First-principles data

According to r²SCAN, Ba2MgZn7 in P-4m2, #115 has a Mg quadrupolar coupling magnitude of 2.24 MHz and a highest nuclear quadrupole resonance frequency of magnesium of 0.672 MHz.

At the r²SCAN level, LaAu3Bi in Cmcm, #63 shows a Bi quadrupolar coupling magnitude of 257 MHz and a highest nuclear quadrupole resonance frequency of bismuth of 40.3 MHz.

At the r²SCAN level, Ba2ThF8 in I4/mmm shows a Th quadrupolar coupling magnitude of 898 MHz, a highest nuclear quadrupole resonance frequency of thorium of 269 MHz, a principal EFG component Vzz at the F site of 2.27 ×10²¹ V/m² and an EFG asymmetry (F) of 0.72.

According to r²SCAN, Sr2MgPd3As4 in P-4m2, #115 has a Mg quadrupolar coupling magnitude of 0.230 MHz and a highest nuclear quadrupole resonance frequency of magnesium of 0.069 MHz.

At the r²SCAN level, layered perovskite LiLaTiO4 shows a La quadrupolar coupling magnitude of 68.3 MHz, a highest nuclear quadrupole resonance frequency of lanthanum of 14.6 MHz, a principal EFG component Vzz at the Ti site of 3.06 ×10²¹ V/m², an EFG asymmetry (Ti) of 0.00, a Ti quadrupolar coupling magnitude of 18.3 MHz and a highest nuclear quadrupole resonance frequency of titanium of 3.91 MHz.

According to r²SCAN, LaPdZnGe2 in I-4m2, #119 has a Pd quadrupolar coupling magnitude of 45.2 MHz, a highest nuclear quadrupole resonance frequency of palladium of 13.6 MHz, a principal EFG component Vzz at the Zn site of -1.91 ×10²¹ V/m², an EFG asymmetry (Zn) of 0.00, a Zn quadrupolar coupling magnitude of 5.64 MHz and a highest nuclear quadrupole resonance frequency of zinc of 1.69 MHz.

At the r²SCAN level, Ti4InSb in C2/m, #12 shows a Sb quadrupolar coupling magnitude of 94.3 MHz and a highest nuclear quadrupole resonance frequency of antimony of 25.0 MHz.

At the r2SCAN+rVV10 level, GdSbTe3 in R3m, #160 shows a Sb quadrupolar coupling magnitude of 16.9 MHz and a highest nuclear quadrupole resonance frequency of antimony of 5.06 MHz.

According to r²SCAN, Na6VH8 in Fm-3m, #225 has a V quadrupolar coupling magnitude of 0.015 MHz and a highest nuclear quadrupole resonance frequency of vanadium of 0.003 MHz.

According to r²SCAN, TiNb2Ga in P4/mmm, #123 has a Nb quadrupolar coupling magnitude of 31.0 MHz, a highest nuclear quadrupole resonance frequency of niobium of 4.95 MHz, a principal EFG component Vzz at the Ga site of -2.39 ×10²¹ V/m², an EFG asymmetry (Ga) of 0.00, a Ga quadrupolar coupling magnitude of 9.87 MHz and a highest nuclear quadrupole resonance frequency of gallium of 4.93 MHz.

At the r2SCAN+U level, CoCrO4H2 in P-3m1, #164 shows a Cr quadrupolar coupling magnitude of 2.75 MHz, a highest nuclear quadrupole resonance frequency of chromium of 1.43 MHz, a principal EFG component Vzz at the H site of 0.44 ×10²¹ V/m², an EFG asymmetry (H) of 0.01, a H quadrupolar coupling magnitude of 0.030 MHz and a highest nuclear quadrupole resonance frequency of hydrogen of 0.023 MHz.

At the r2SCAN+U level, ZnMnSnO4 in P4122 shows a Mn quadrupolar coupling magnitude of 13.8 MHz, a highest nuclear quadrupole resonance frequency of manganese of 3.75 MHz, a principal EFG component Vzz at the Sn site of -4.45 ×10²¹ V/m² and an EFG asymmetry (Sn) of 0.68.

At the r2SCAN+rVV10 level, C30H30ClNO6S in P1, #1 shows a S quadrupolar coupling magnitude of 7.29 MHz, a highest nuclear quadrupole resonance frequency of sulfur of 3.64 MHz, a principal EFG component Vzz at the Cl site of 34.5 ×10²¹ V/m², an EFG asymmetry (Cl) of 0.12, a Cl quadrupolar coupling magnitude of 68.2 MHz and a highest nuclear quadrupole resonance frequency of chlorine of 34.2 MHz.

According to r²SCAN, Pt3CuGa in C2/c, #15 has a Ga quadrupolar coupling magnitude of 10.5 MHz and a highest nuclear quadrupole resonance frequency of gallium of 5.33 MHz.

At the r²SCAN level, Eu2(CN2)Br2 in C2/m, #12 shows a Br quadrupolar coupling magnitude of 15.4 MHz and a highest nuclear quadrupole resonance frequency of bromine of 8.31 MHz.

At the r²SCAN level, BaAlRuO6 in P312, #149 shows an Al quadrupolar coupling magnitude of 1.33 MHz, a highest nuclear quadrupole resonance frequency of aluminum of 0.399 MHz, a principal EFG component Vzz at the Ru site of -20.9 ×10²¹ V/m², an EFG asymmetry (Ru) of 0.03, a Ru quadrupolar coupling magnitude of 233 MHz and a highest nuclear quadrupole resonance frequency of ruthenium of 69.8 MHz.